{"formula": "gaseous NiCl2(NCMe)", "case": "NCMe: acetonitrile", "xc": "PBE0-D3(BJ)", "R(Ni-Cl), central atom-ligand [angstrom]": 2.121, "R(Ni-N), central atom-ligand [angstrom]": 1.965, "intrinsic atomic orbital charge on the central Ni [e]": 1.18, "q(Ni) of the central atom from Bader analysis [e]": 1.14}
{"formula": "zeta-diniobium pentoxide", "case": "point defect Ta_i", "xc": "DD-RSH-CAM", "remark": "a lower state may be missing; spin-orbit coupling matters here, and is left out; less sure for a partly filled d or f shell; a charge may not be stable; the guest may have taken a host atom's site; this method missed its lab check", "transition level ε(3+/2+) measured from the VBM [eV]": 4.15, "transition level ε(3+/2+) measured down from the CBM [eV]": 0.81}
{"formula": "bare Si0.5Ge0.5(100), with buckled dimers (p(2×2))", "case": "S atom (in SH; bonded to H, and to Si of the surface) of reacted H2S (split into SH (on Si) and H (on Ge)), coverage 0.82 per nm²", "xc": "r2SCAN ΔSCF on r2SCAN+rVV10 geometries", "remark": "not checked against measurements; one random arrangement of the alloy; other products may be lower", "XPS chemical shift of S 2p3/2 vs. S bonded to 2 H in H2S(g) [eV]": -3.00, "initial-state term of ΔE_B(S 2p3/2) relative to S attached to 2 H in H2S gas [eV]": 0.08, "S 2p3/2 final-state shift (screening part only) vs. S bonded to 2 H in H2S(g) [eV]": -3.08}
{"formula": "monoclinic zirconium(IV) oxide", "sg": "P2_1/c", "case": "(Al_Zr + H_i) complex, charge -2, C1 symmetry, local vibrational mode: the 3rd highest of 3", "xc": "DFT (r2SCAN)", "change in harmonic vibrational frequency on ¹⁸O labelling of one ¹⁶O lying 2.33 Å from the H of the defect [cm^-1]": -4.3}
{"formula": "amorphous Ta2O5 with 4.7 OH per nm²", "case": "reaction Ru(tmm)(CO)3 → Ru(tmm)(CO)2* + CO (Ru(tmm)(CO)3 = tricarbonyl(trimethylenemethane)ruthenium) at a full inhibitor layer of acetic acid (bound by AcOH + OH* → C2H3O2* + H2O; 3.9 per nm²), 1.27 nm² cell", "xc": "optB88-vdW//r2SCAN+rVV10", "remark": "not checked against measurements; an unconfirmed saddle; one patch of a glass that a learned potential made; the reference layer relaxed to a lower form; the slab has a lower form", "apparent activation energy relative to the separated reactants [eV]": 0.62, "energy barrier with respect to the adsorbed state [eV]": 1.64, "ΔE‡ shift of the TS level by the inhibitor (inhibited − uninhibited, best site on each) [eV]": 0.07}
{"formula": "gaseous Zr(OMe)4(CO)", "case": "name: carbonyltetramethoxozirconium", "xc": "ωB97M-V//ωB97X-D3(BJ)", "energy of the relaxed cation relative to the cation at the neutral geometry [eV]": -0.95}
{"formula": "reaction cyclo[CH(SiH3)CHCHCHCH]* → (Cp)* + SiH3* on Sc/Si-terminated ScSi(010) (axes c < a < b)", "xc": "harmonic transition-state theory on optB88-vdW//rev-vdW-DF2", "remark": "the same calculation in rev-vdW-DF2 missed its lab check on barriers; the program warned about an electronic state", "log10 of the rate constant of the forward reaction in s⁻¹ at 200 °C": 9.0, "log10 of the rate constant of the forward reaction in s⁻¹ at 300 °C": 9.7, "log10 of the rate constant of the forward reaction in s⁻¹ at 400 °C": 10.3}
{"formula": "*CH2CHCHC → *CHCHCHC + *H on the N/Ti-terminated TiN(100) facet", "xc": "rev-vdW-DF2", "remark": "this method missed its lab check", "transition-state energy relative to the adsorbed reactant [eV]": 1.26}
{"formula": "polar Pca2₁ phase of Hf0.5Zr0.5O2 with 18.8 cat.% Sc and compensating vacancies on 4.69% of O sites", "case": "stress-free, one quasi-random Hf13Zr13Sc6O61 cell", "xc": "r2SCAN+rVV10", "remark": "the polar phase is strongly distorted; a more distorted form of the stress-free polar phase is lower", "average effective coordination number of Sc": 6.3, "average bond length of Sc [angstrom]": 2.144, "average effective coordination number of Hf": 6.5, "average bond length of Hf [angstrom]": 2.122, "average effective coordination number of Zr": 6.6, "average bond length of Zr [angstrom]": 2.140}
{"formula": "oxygen interstitial (O_i) in amorphous In-Ga oxide with In:Ga = 2:1", "case": "at a site where it rests at charge 0 as a peroxide ion, with O bonded to In at 2.18 Å, In at 2.23 Å, In at 2.26 Å, and O bonded to In at 2.17 Å, In at 2.43 Å, In at 2.56 Å, Fermi level at the conduction band minimum, against ½O2", "xc": "HISS", "remark": "a learned potential made the glass; not checked against measurements, and a related check on crystals missed; one site in one model", "E_form, charge state 0 [eV]": 1.10, "E_form, charge state -2 [eV]": -1.50}
{"formula": "tetragonal (P42/nmc) Hf0.5Zr0.5O2 with Er on 6.25% of the cation sites and compensating vacancies on 1.56% of the O sites", "case": "stress-free, one quasi-random Hf15Zr15Er2O63 cell", "xc": "r2SCAN+rVV10", "average effective coordination number of O": 3.4, "average bond length of O [angstrom]": 2.158}
{"formula": "Rh", "sg": "Fm-3m", "case": "free-standing 1.76 nm thick (111) film, 8 atomic layers, with 8 O atoms/nm² adsorbed in an ordered layer on the top face", "xc": "PBEsol on rescaled r2SCAN geometries", "remark": "functionals differ widely on its moments", "Fermi-level DOS normalized per conductor atom [states/(eV atom)]": 1.38}
{"formula": "gaseous P(SH)", "case": "name: (sulfanyl)phosphorus", "xc": "B2GP-PLYP-D3(BJ)//ωB97X-D3(BJ)", "remark": "the singlet is spin-contaminated, so the true gap may differ much; a ground state's spin is unsure", "relative electronic energy of the singlet (triplet = 0) [eV]": 0.17}
{"formula": "amorphous InGaZnO4", "case": "Ga atom (neighbours O at 1.92, 1.95, 1.98, 2.07, 2.09 and 2.22 Å; nearest metal Zn at 2.97 Å), defect-free, quenched sample 6", "xc": "r2SCAN ΔSCF", "remark": "not checked against measurements; a learned potential made the glass", "ΔBE(Ga 2p) relative to the Ga mean in the defect-free film [eV]": 0.11}
{"formula": "V_O with added S near the a-Al2O3/a-InGaZn4O7 interface", "case": "0.1 Å into the amorphous Al2O3 from interface 1", "xc": "HISS", "remark": "one site in one model; shallow levels aren't counted; the defect moves or rebonds away from this site; includes a wider rearrangement of the stack; a charge that is stable in HSE06 wasn't tried in r2SCAN; its depth differs with its charge", "preferred charge state for a Fermi level at the valence band top of amorphous InGaZn4O7 [e]": 4, "stable defect charge for the Fermi level at the bottom of the conduction band of amorphous InGaZn4O7 [e]": 0.00}
{"formula": "oxygen interstitial (O_i) in amorphous In-Zn oxide with In:Zn = 1:2", "case": "at a site where it rests at charge 0 as a peroxide ion, with O bonded to In at 2.18 Å, In at 2.23 Å, In at 2.32 Å, and O bonded to Zn at 2.02 Å, Zn at 2.05 Å, Zn at 2.27 Å", "xc": "HSE06 (relaxed in HSE06)", "remark": "a learned potential made the glass; not checked against measurements, and a related check on crystals missed; one site in one model; includes a lasting rearrangement of the glass; a lower form of another sort isn't counted", "transition level ε(0/-) measured down from the CBM [eV]": 0.13, "transition level ε(-/2-) measured down from the CBM [eV]": 1.02, "transition level ε(0/-) measured from the VBM [eV]": 1.89, "transition level ε(-/2-) measured from the VBM [eV]": 0.99}
{"formula": "CO overlayer on C54 TiSi2(131) (mixed Si/Ti termination, a < b < c)", "case": "1.11 nm² cell", "xc": "harmonic free energies on r2SCAN+rVV10//rev-vdW-DF2", "remark": "not checked against measurements; rough, and ignores reactions", "equilibrium areal density of the adsorbate at 200 °C and a CO pressure of 10 Pa [per nm²]": 7.2, "equilibrium areal density of the adsorbate at 300 °C and a CO pressure of 10 Pa [per nm²]": 3.6, "equilibrium areal density of the adsorbate at 400 °C and a CO pressure of 10 Pa [per nm²]": 0.9}
{"formula": "H-covered Si(001)-2×1 with rebonded SB steps", "case": "reaction BCl3(g) + H* → BCl2* + HCl(g) (exchange with a surface group; the two bonds swap partners) at a surface Si atom that is rebonded to a step, 4.73 nm² cell", "xc": "transition-state theory on ωB97M-V//r2SCAN+rVV10", "remark": "not checked against measurements", "log10 of the number of barrier crossings per second per free site from the gas at 1 Torr, 400 °C": -8.1, "log10 of the number of barrier crossings per second per free site from the gas at 1 Torr, 600 °C": -5.6, "log10 of the number of barrier crossings per second per free site from the gas at 1 Torr, 800 °C": -4.0, "log10 of the number of barrier crossings per second per free site from the gas at 1 Torr, 1000 °C": -2.9, "log10 k (s⁻¹) for barrier crossing from the adsorbed state, 400 °C": 0.0, "log10 k (s⁻¹) for barrier crossing from the adsorbed state, 600 °C": 2.8}
{"formula": "gas-phase dissociation SnMe(OMe) → SnMe + OCH3", "xc": "CCSD(T)//ωB97X-D3(BJ)", "remark": "not checked against measurements", "BDE at 0 K [eV]": 3.45}
{"formula": "Pd2Al3", "sg": "P-3m1", "case": "0.2 at.% excess Pd", "xc": "RPBE + dilute-defect thermodynamics", "remark": "the same calculation in r2SCAN missed its lab check on diffusion in compounds; a lower path may exist", "Q_eff (Pd vacancy, ∥ c, 300 °C), formation plus migration [eV]": 3.52, "effective activation energy for diffusion along c via the Al antisite-vacancy pair at 300 °C (formation + migration) [eV]": 4.82, "effective activation energy for diffusion along c via the Pd antisite-vacancy pair at 300 °C (formation + migration) [eV]": 3.47, "effective E_a of diffusion by the divacancy mechanism at 300 °C, c direction, sum of formation and migration energies [eV]": 3.91, "effective diffusion activation energy, interstitial Pd, c direction, 300 °C, including formation and migration contributions [eV]": 4.11}
{"formula": "Al3Ta (tantalum trialuminide)", "sg": "I4/mmm", "case": "Ta_Al-V_Al pair, D022 structure", "xc": "DFT (r2SCAN)", "remark": "this method missed its lab check on diffusion in compounds", "effective energy of formation of the defect at 300 °C, stoichiometric crystal [eV]": 2.79}
{"formula": "Al2O3 (amorphous, bare surface)", "case": "reaction MoO2Cl2 → MoO2Cl* + Cl* at a full inhibitor layer of (dimethylamino)trimethylsilane (bound by SiMe3(NMe2) → SiC4H12N* + CH3*; 0.9 per nm²), 1.11 nm² cell", "xc": "r2SCAN+rVV10", "remark": "not checked against measurements; one patch of a glass that a learned potential made", "apparent activation energy relative to the separated reactants [eV]": -0.49, "energy barrier with respect to the adsorbed state [eV]": 1.28, "ΔE_rxn (separated reactants → adsorbed products) [eV]": -1.30}
{"formula": "interstitial hydrogen in amorphous In2O3", "case": "180-atom sample no. 7", "xc": "HISS", "remark": "a learned potential made the glass; not checked against measurements; corrected for the glass's own relaxation", "(+1/-1) transition level below the conduction band minimum (most stable site for each charge state, hydride only for charge -1) [eV]": -0.96, "energy of the conduction band minimum relative to the (+1/-1) transition level, between each charge state's most favourable site [eV]": -0.65}
{"formula": "gaseous [AlHCl2]2", "xc": "PBE0-D3(BJ)", "R(Al-H), central atom-ligand [angstrom]": 1.559, "shortest Al-Cl bond in the coordination sphere of the central atom [angstrom]": 2.090, "max. Al-Cl bond length (central atom to ligand) [angstrom]": 2.283, "intrinsic atomic orbital charge on the central Al [e]": 0.85, "q(Al) of the central atom from Bader analysis [e]": 2.35, "d(M···M), M = central atom [angstrom]": 3.200}
{"formula": "the gas-phase dissociative ionization e⁻ + SOF → SO⁺ + F + 2 e⁻", "xc": "PBE0-D3(BJ)//ωB97X-D3(BJ)", "remark": "not checked against measurements", "thermodynamic threshold (T = 0 K) [eV]": 14.15}
{"formula": "the gas-phase dissociative ionization e⁻ + ZrCl(NH2)3 → Zr(NH2)3 + Cl⁺ + 2 e⁻", "xc": "ωB97M-V//ωB97X-D3(BJ)", "remark": "not checked against measurements", "thermodynamic threshold (T = 0 K) [eV]": 18.24}
{"formula": "Ru(0001) surface with a monolayer of hydrogen adsorbed at fcc hollow sites", "case": "Si atom (in C9H24NO3Si, which has no bond to the surface; bonded to 3 O and C) of reacted (3-aminopropyl)triethoxysilane (turned into C9H24NO3Si (with H from the slab, with no bond to the surface)), coverage 0.63 per nm²", "xc": "PBEsol ΔSCF on r2SCAN+rVV10 geometries", "remark": "its lab check passed, but had no case like this; other products may be lower; the hole is probably overscreened in this small cell", "Si 2p3/2 BE (vs. E_F, one-point calibration to experiment) [eV]": 102.44}
{"formula": "initially clean monoclinic HfO2(-111) with 6.9 O per nm² each replaced by 2 Cl", "case": "reaction O(surface) + Cl2(g) → 2 Cl(surface) + 1/2 O2(g), 1.31 nm² cell", "xc": "RPBE//r2SCAN+rVV10", "remark": "not checked against measurements; a rebuilt layer, which a real surface needn't reach", "avg. reaction energy, zero to current coverage [eV]": 0.28}
{"formula": "wet-etch step in which OH⁻(aq) breaks the Si-Si bond of SiH(GeH3)(SiH3)-SiH3 (cluster model of SiGe)", "case": "3 further explicit waters, etchant at 1 mol/L, associative path", "xc": "ωB97M-V/SMD//B3LYP-D4", "remark": "this method missed its lab check", "Gibbs free energy of association of the separated reactants into the reactant complex at 25 °C [kJ/mol]": 34.3, "Gibbs free energy of the first transition state (Si-O bond formation) relative to the separated reactants at 25 °C [kJ/mol]": 50.9, "free-energy difference at 25 °C (first intermediate, an adduct, minus separated reactants) [kJ/mol]": 23.2, "Gibbs energy change from the separated reactants to transition state 2 (Si–Si bond scission) at 25 °C [kJ/mol]": 61.0, "second-intermediate free energy referenced to the free reactants (bond broken, entering group bonded to the centre, 25 °C) [kJ/mol]": 43.9, "ΔG(separated reactants → product complex) at 25 °C [kJ/mol]": -57.2}
{"formula": "GaN(10-10) surface, no adsorbates or surface termination groups", "case": "reaction MoO2Cl2 → MoO2Cl* + Cl* (dissociative adsorption), 0.99 nm² cell", "xc": "r2SCAN+rVV10", "remark": "not checked against measurements", "ΔE_rxn from the separated reactants to the product [eV]": -3.54}
{"formula": "a-Si2N2O (NH2: 1.7 nm⁻², OH: 3.4 nm⁻², NH: 3.4 nm⁻²)", "case": "tricarbonyl(trimethylenemethane)ruthenium adsorbed on a full inhibitor layer of (dimethylamino)trimethylsilane (bound by SiMe3(NMe2) + H* → SiC3H9* + C2H7N; 2.5 per nm²), less one molecule per cell,, 1.18 nm² cell, gas at 10 Pa", "xc": "transition-state theory on r2SCAN+rVV10", "remark": "not checked against measurements; one patch of a glass that a learned potential made; the slab has a lower form; with estimated vibrations", "log10(θ) at adsorption-desorption equilibrium for the intact molecule, 250 °C, reactions ignored": -8.4}
{"formula": "reaction Si(CH3)(OC(CH3)(CHC(CH3)(O)))* → acac* + SiCH3* on Co(0001)", "case": "acac: acetylacetonate", "xc": "harmonic transition-state theory on r2SCAN+rVV10//rev-vdW-DF2", "remark": "the same calculation in rev-vdW-DF2 missed its lab check on barriers", "log10 of the rate constant of the forward reaction in s⁻¹ at 200 °C": 5.3, "log10 of the rate constant of the forward reaction in s⁻¹ at 300 °C": 6.6, "log10 of the rate constant of the forward reaction in s⁻¹ at 400 °C": 7.5, "log10 of the reverse rate constant in s⁻¹ at 300 °C, per site at unit coverages": 8.4}